Computed values

| formula | space group | theory | result |
|---|---|---|---|
| rhombohedral Sc2Hf2Zr | No. 166 | DFT-r2SCAN | Sc 3d PDOS per atom integrated over occupied states 1.8; occupied Sc 3d band centre relative to E_F -1.02 eV; Hf 5d PDOS per atom integrated over occupied states 3.1; occupied Hf 5d band centre relative to E_F -1.47 eV; Zr 4d PDOS per atom integrated over occupied states 3.2; occupied Zr 4d band centre relative to E_F -1.23 eV |
| orthorhombic AgAu6Al2 | No. 38 | DFT-r2SCAN | C_abs/V of a small sphere in water (400–700 nm) 19 μm²/μm³; C_abs/V of a small sphere in water (700–1350 nm) 3.1 μm²/μm³ |
| orthorhombic Ca2Au6In3 | No. 65 | DFT-r2SCAN | C_abs/V of a small sphere in water (400–700 nm) 21 μm²/μm³; C_abs/V of a small sphere in water (700–1350 nm) 3.2 μm²/μm³ |
| tetragonal Ir2MoSi | No. 123 | DFT-r2SCAN | plasma energy 3.65 eV; Fermi velocity v_F (rms) 5.43 ×10⁵ m/s; product of resistivity and mean free path 22.9 ×10⁻¹⁶ Ω m²; smallest principal plasma frequency 3.46 eV; plasma frequency along the direction where it is highest 4.01 eV; resistivity × MFP along the best axis 22.9 ×10⁻¹⁶ Ω m² |
| hexagonal ordered W0.5Mo0.5TeSe | No. 187 | r²SCAN+rVV10 | electron density-of-states effective mass 1.5 mₑ; effective conduction band density of states (300 K) 4.8e+19 per cm³; CB1–CB2 separation 0.67 eV; effective mass of holes 1.3 mₑ; hole density-of-states effective mass 2.5 mₑ; N_v at 300 K 9.8e+19 per cm³ |
| orthorhombic La6PdZn5 | No. 65 | DFT-r2SCAN | incompressibility 53 GPa |
| MgFe2PaO6 | R3 | DFT-HSE06 | calculated smallest valence-to-conduction band separation at the same k-point 3.09 eV; calculated band gap with SOC 1.84 eV |
| monoclinic NaCa2AtO6 | No. 14 | r²SCAN shifted to the HSE06 gap | real part of the refractive index for E ∥ b at 589 nm 1.94; RI at 589 nm (18° from the c axis) 1.96; principal refractive index at 589 nm (51° from a) 1.98 |